formula  symmetry  system  functional  remark  result
monoclinic HfO2  P21/c  Be on Hf's site, net spin 0 μB at charge 0 and 1 μB at charge -1, in a metastable form at charge -1  HISS  it has rearranged away from the named sites; the same atoms are lower as another defect; a lower electronic state was found; one charge is never the lowest (negative U); the carrier changes its orbital on the way; one vibration describes it poorly; the host also self-traps holes; such barriers missed their lab check, and real ones can be far lower  ΔEb for hole capture, q = -1 (classical, from potential energy curves along the configuration coordinate) 0.66 eV; Marcus barrier for hole capture in charge state -1 0.18 eV
α-Al2O3  R-3c  S on O's site, net spin 1 μB at charge +5 and 0 μB at charge +4  HSE06  it has rearranged away from the named sites; an unsure charge correction; such barriers missed their lab check, and real ones can be far lower  ΔEb for hole capture, q = +4 (classical, from potential energy curves along the configuration coordinate) 0.04 eV; Marcus barrier for hole capture in charge state +4 0.04 eV
α-GaN  -  Ga-on-N antisite, spin state with total moment 1 μB for defect charge -1 and 0 μB for defect charge -2  HSE06  the carrier changes its orbital on the way; such barriers missed their lab check, and real ones can be far lower  electron capture barrier Eb (classical, CCD, initial charge state q = -1) 0.11 eV; non-radiative electron-capture barrier by Marcus theory, starting from charge state -1 0.10 eV
alpha-quartz SiO2  -  Se incorporated on the O sublattice, spin state with total moment 1 μB for defect charge +1 and 0 μB for defect charge 0  HISS  such barriers missed their lab check, and real ones can be far lower  ΔEb for hole capture, q = 0 (classical, from potential energy curves along the configuration coordinate) 0.76 eV; Marcus barrier for hole capture in charge state 0 0.68 eV
beta-Si3N4  P6_3/m, hexagonal  vanadium incorporated on the Si sublattice, spin state with total moment 0 μB for defect charge +1 and 1 μB for defect charge 0  HSE06  such barriers missed their lab check, and real ones can be far lower  ΔEb for hole capture, q = 0 (classical, from potential energy curves along the configuration coordinate) 0.07 eV; Marcus barrier for hole capture in charge state 0 0.06 eV
monoclinic ZrO2  P21/c  Te on O's site, on the O site with 3 Zr neighbours at a mean 2.09 Å, net spin 0 μB at charge +8 and 1 μB at charge +7  HISS  it has rearranged away from the named sites; one charge is never the lowest (negative U); an unsure charge correction; one vibration describes it poorly; the host also self-traps holes; such barriers missed their lab check, and real ones can be far lower  ΔEb for hole capture, q = +7 (classical, from potential energy curves along the configuration coordinate) 0.00 eV; Marcus barrier for hole capture in charge state +7 0.00 eV
InGaZnO4  P2/m  vacancy of O, with its cations ordered, on the O site with 3 In + 1 Zn neighbours at a mean 2.12 Å, net spin 1 μB at charge +1 and 0 μB at charge 0, in a metastable form at charge 0  r2SCAN  one charge is never the lowest (negative U); one vibration describes it poorly; from an extrapolated curve; such barriers missed their lab check, and real ones can be far lower  ΔEb for hole capture, q = 0 (classical, from potential energy curves along the configuration coordinate) 0.05 eV
diamond cubic Si  -  Se on a lattice site adjacent to an O interstitial defect, spin state with total moment 1 μB for defect charge +1 and 0 μB for defect charge 0  DD-r2SCAN  from an extrapolated curve; such barriers missed their lab check, and real ones can be far lower  electron capture barrier Eb (classical, CCD, initial charge state q = +1) 0.77 eV
ordered Hf0.5Zr0.5O2  Pc, monoclinic  Ga incorporated on the Hf sublattice, spin state with total moment 1 μB for defect charge 0 and 0 μB for defect charge -1  HSE06  the same atoms are lower as another defect; such barriers missed their lab check, and real ones can be far lower  electron capture barrier Eb (classical, CCD, initial charge state q = 0) 2.31 eV
wurtzite AlN  -  H interstitial defect, net spin moment: 0 μB for charge +1, 1 μB for charge 0, metastable defect configuration for charge 0  r2SCAN  one charge is never the lowest (negative U); such barriers missed their lab check, and real ones can be far lower  ΔEb for hole capture, q = 0 (classical, from potential energy curves along the configuration coordinate) 1.24 eV
zinc-blende Si0.5Ge0.5  -  Mn incorporated on the Si sublattice, ordered compound, not a random alloy, M_tot(q = 0) = 3 μB, M_tot(q = -1) = 4 μB  r2SCAN  may be a broken-symmetry spin state; from an extrapolated curve; such barriers missed their lab check, and real ones can be far lower  electron capture barrier Eb (classical, CCD, initial charge state q = 0) 0.63 eV; ΔEb for hole capture, q = -1 (classical, from potential energy curves along the configuration coordinate) 1.00 eV
4H-SiC  -  P incorporated on the C sublattice adjacent to a Si vacancy defect, h site of Si, k site of C, net magnetization 0 μB in the -1 charge state and 1 μB in the -2 charge state, -2 charge state in a metastable structure  HISS  the same atoms are lower as another defect; a lower electronic state was found; such barriers missed their lab check, and real ones can be far lower  electron capture barrier Eb (classical, CCD, initial charge state q = -1) 0.01 eV; non-radiative electron-capture barrier by Marcus theory, starting from charge state -1 0.00 eV
diamond (C)  -  Ni on a lattice site, spin state with total moment 1 μB for defect charge +1 and 2 μB for defect charge 0  DD-r2SCAN  the spin is unsure; from an extrapolated curve; such barriers missed their lab check, and real ones can be far lower  ΔEb for hole capture, q = 0 (classical, from potential energy curves along the configuration coordinate) 2.21 eV